intermetallic Co₇Ru (Im3̄m, #229) by SevenNet-l3i5 (machine-learned potential) -> volume 11 Å³ per atom
Mg₅HgSTe₂Se₃ (Cm, #8) by GGA-PBEsol -> volume 28 Å³ per atom